DFT results

[PBEsol] Lu2HfO5 (C2/c) (remark: doubtful: two programs disagree under PBEsol): hole mass (harmonic mean over directions) = 1.264 m_e
[TASK] Mg2HgZn3Se6 (P3m1): hole mass (harmonic mean over directions) = 0.486 m_e
[r2SCAN] monoclinic H2Pb2SOI2 (Cm): hole mass (harmonic mean over directions) = 1.056 m_e
[PBEsol] tetragonal LiAg2SbS4 (I-4): hole mass (harmonic mean over directions) = 0.414 m_e, shear modulus (Hill average) = 13.51 GPa, Young's modulus (Hill average) = 36.94 GPa, elastic constant C11 = 58.98 GPa, elastic constant C12 = 44.35 GPa
[rMGGAC] monoclinic HgIn2Se2Te2 (C2): hole mass (harmonic mean over directions) = 0.326 m_e
[PBEsol] tetragonal Sc2GaAlN4 (I-4): hole mass (harmonic mean over directions) = 2.643 m_e, shear modulus (Hill average) = 55.99 GPa, Young's modulus (Hill average) = 151.1 GPa, elastic constant C11 = 219.8 GPa, elastic constant C12 = 139.7 GPa
[LDA] orthorhombic Sr3ZnO4 (Cmmm) (remark: doubtful): hole mass (harmonic mean over directions) = 1.090 m_e
[PBEsol] trigonal CaCdO2 (P3121) (remark: doubtful): hole mass (harmonic mean over directions) = 3.163 m_e
[r2SCAN+rVV10] orthorhombic KBa2SbO5 (Immm) (remark: doubtful): hole mass (harmonic mean over directions) = 3.491 m_e
[PBEsol] orthorhombic CdBe4S2Se3 (Imm2) (remark: doubtful): hole mass (harmonic mean over directions) = 0.523 m_e
[r2SCAN] tetragonal Li5PO (P4/mmm): hole mass (harmonic mean over directions) = 0.396 m_e
[HSE06] TlNO3 (R3m) (remark: doubtful): hole mass (harmonic mean over directions) = 3.885 m_e